| Formula | Space group | Case | Method | Result |
|---|---|---|---|---|
| ZrSe2 | - | two-dimensional crystal, +2.4% uniaxial strain along a shortest lattice vector | GGA-PBE | total energy per atom referenced to zero strain 4.375 meV/atom; σ_2D (uniaxial, tensile positive) 1.386 N/m |
| trigonal GaAl2N3 | P-3m1, trigonal | +2.4% biaxial strain in the (0001) plane, other dimensions held | SevenNet-l3i5 (machine-learned potential) | total energy per atom referenced to zero strain 20.32 meV/atom; average in-plane stress (tensile positive) 14.44 GPa |